tetragonal Ba₂SeTe [#123], (1,1) superlattice
functional: r2SCANh
calculated bandgap energy: 2.5 eV

MnFeCo [I4mm]
functional: PBE
remark: doubtful: it includes the strain energy of another functional's geometry
enthalpy of formation: 0.1 eV/atom

WAlB [Cmcm]
functional: r2SCAN+rVV10
DOS within ~0.4 eV of E_F: 0.191 states/eV per atom

orthorhombic Al₂AsSb [#26], (1,1) superlattice
functional: PET-OMat-S (machine-learned potential)
Θ_D (elastic): 318.2 K

HfTiO4 [P-4m2]
functional: PBEsol
volume: 10 Å³ per atom

hexagonal C₃HfSi₂ [#186]
functional: PBEsol
electron effective mass m*: 0.66 m₀

NbSe₂ (niobium diselenide), free-standing 2D crystal, bilayer, one layer rotated by 180°, Se at the hollow site
functional: PBE+D3(BJ)
DOS within ~0.2 eV of E_F: 0.861 states/eV per atom
binding energy per unit area between the two layers: 0.619 J m⁻²

trigonal CNNbTa [#156], (4,4) superlattice
functional: PBEsol
DOS within ~0.4 eV of E_F: 0.352 states/eV per atom

tetragonal AuYZn [#107]
functional: PET-OMAD-S (machine-learned potential)
modulus of rigidity (Hill average): 21.45 GPa
Young's modulus E in the Hill approximation: 59.38 GPa
elastic stiffness constant C11: 101.0 GPa
elastic stiffness constant C12: 67.40 GPa
elastic stiffness constant C13: 83.08 GPa
elastic stiffness constant C33: 115.7 GPa

SnSe2, sheet, two layers, parallel, Se over Sn
functional: PBE+D3(BJ)
electron affinity (EA): 5.5 eV

hexagonal CNNb₂ [#187], (1,1) superlattice
functional: PBE
DOS within ~0.4 eV of E_F: 0.504 states/eV per atom

OsAsP [P21212], 2 + 2 superlattice
functional: PET-OMat-S (machine-learned potential)
volume: 16 Å³ per atom

Cu3Ga [P63/mmc]
functional: WC
DOS within ~0.4 eV of E_F: 0.296 states/eV per atom

trigonal Co₂CuNi₂Pd [#156], (1,1) superlattice
functional: PET-OMat-S (machine-learned potential)
modulus of rigidity (Hill average): 78.68 GPa
Young's modulus E in the Hill approximation: 205.4 GPa
elastic stiffness constant C11: 311.2 GPa
elastic stiffness constant C12: 127.2 GPa
elastic stiffness constant C13: 97.53 GPa
elastic stiffness constant C33: 315.9 GPa

orthorhombic CN₂Nb₂Ta₂ [#25], (2,2) superlattice
functional: PET-OMat-S (machine-learned potential)
modulus of rigidity (Hill average): 158.2 GPa
Young's modulus E in the Hill approximation: 398.7 GPa

α-zirconium
functional: PBEsol
DOS within ~0.4 eV of E_F: 1.093 states/eV per atom
free-carrier plasma energy averaged over all directions: 4.144 eV
basal-plane Drude plasma energy ħω_p: 3.969 eV
unscreened plasma frequency along c: 4.474 eV
orientation-averaged ρλ product: 12.45 10⁻¹⁶ Ω m²
(ρλ)_ab: 14.77 10⁻¹⁶ Ω m²